When a-SiO2/largely crystalline HfO2 with a mixed InO_x–NaO_x layer (50% In, 50% Na) is calculated with r²SCAN with HSE06's opening (remark: a learned potential made the glass), the calculated slab gap is 4.170 eV.
When molybdenum disilicide on silicon (001), with Al segregation is calculated with DFT-r2SCAN, the interface energy is 1.67 J/m².
When ZrIr2 on α-Ga2O3 (11-20) is calculated with r²SCAN with HSE06 band edges (remark: this method failed its lab check), the electron barrier is 0.61 eV and the hole barrier is 4.01 eV.
In experiments on the interface of CuInS2 with CuInSe2 (chalcopyrite), the valence band offset is 0.87 eV (in size, XPS). We ran r²SCAN+rVV10 on tetragonal copper indium sulfide (101) covered by tetragonal copper indium diselenide (101), lattice match 2 (remark: not checked against measurements) and found that its valence offset (film less substrate) is 0.16 eV and its conduction offset (film less substrate) is -0.17 eV.
We ran r²SCAN with hybrid band edges on amorphous P0.8Be0.2O2.2 on InAlAs2 (remark: a learned potential made the glass; this method failed its lab check) and found that its electron barrier is 3.425 eV and its hole barrier is 4.693 eV.
We ran DFT-r2SCAN on crystalline CuRe/a-Al2O3, with 2 interfacial O atoms per nm² (remark: a learned potential made the glass) and found that its work function of the parted electrode is 5.337 eV and its unrelaxed work of separation is 1.834 J/m².
When nickel monosilicide on silicon (111), with Ga segregation is calculated with r²SCAN with HSE06 band edges (remark: this method failed its lab check), the electron barrier is 0.61 eV and the hole barrier is 0.51 eV.
When a tetragonal tungsten disilicide (001)/tetragonal Cs2HgO2 (001) stack is calculated with r²SCAN+rVV10 (remark: this method failed a lab check: work of separation), the work of separation is 0.30 J/m².
We ran r²SCAN+rVV10 on the indium (101)–nickel disilicide (110) interface and found that its work of separation is 1.40 J/m², its work of adhesion (at most twice the metal's surface energy) is 1.03 J/m², its contact angle is 0 degrees and its spacing is 2.43 Å.
When crystalline Hf3NbN4/a-HfO2, with 4.5 interfacial O atoms per nm² is calculated with r²SCAN with HSE06 band edges (remark: a learned potential made the glass; doubtful), the hole barrier is 3.638 eV.
We ran r²SCAN+rVV10 on a monoclinic CuAl (11-2)/monoclinic tantalum triselenide (001) stack and found that its work of separation is 1.14 J/m², its shortest distance across is 2.38 Å and its contact potential is -1.25 eV.
When an orthorhombic yttrium orthoaluminate (001)/cubic dysprosium oxide (110) stack is calculated with r²SCAN+rVV10, the work of separation is 2.17 J/m², the shortest distance across is 2.16 Å and the interface dipole is 2.04 eV.
We ran r²SCAN+rVV10 on a PbFCl-type barium hydride bromide (101)/rhombohedral RbLuO2 (0001) stack and found that its work of separation is 0.13 J/m², its shortest distance across is 3.53 Å and its interface dipole is 0.92 eV.
When amorphous Zr1O1.71N0.19 on monolayer MoS2 is calculated with dielectric-dependent PBE0 (remark: a learned potential made the glass; this method failed its lab check), the calculated insulator gap is 4.736 eV.
When Be in place of Ga at the interface of Pd(001) on GaN(0001) (0.71×10¹⁴ per cm²) is calculated with DFT-r2SCAN (remark: an idealized interface; this method failed its lab check on Si and Ge), the shift of the electron barrier (doped less clean) is -0.02 eV.
When TiPt3 on 4H-SiC (0001) is calculated with r²SCAN with HSE06 band edges (remark: this method failed its lab check), the electron barrier is 2.04 eV and the hole barrier is 1.10 eV.